r²SCAN on r²SCAN+rVV10 geometries predicts that a surface F atom (bonded to Si, and to Hf of the adsorbate; level with the adsorbate-free surface's top heavy atom) beside intact adsorbed HfCl4 on SiO2(101) (α-cristobalite, 4.9 F nm⁻²) (adsorbed at a surface density of 0.61 × 10¹⁴ per cm²) has a ground-state partial charge on F from Bader analysis of -0.85 e and a Q_Bader of F (final state, incl. core-hole charge) of -0.04 e.
r²SCAN on r²SCAN+rVV10 geometries predicts that an F atom (in a molecule with no bond to the surface; bonded to C; one of 3 alike) of intact adsorbed CF3COOH on Al2O3 (amorphous, 7.2 surface OH per nm²) (adsorbed at a surface density of 0.90 × 10¹⁴ per cm²) (remark: one small patch, and a learned potential made the glass; the surface is metastable, as it has a lower form; at best metastable, as a reacted form is lower) has a ground-state partial charge on F from Bader analysis of -0.66 e, a Q_Bader of F (final state, incl. core-hole charge) of 0.07 e, an increase in the adsorbate's Bader electron population with the core hole (an overestimate of the charge transfer) of 0.07 and a full span of initial-state F 1s XPS shifts within the set of like atoms (highest − lowest) of 0.10 eV.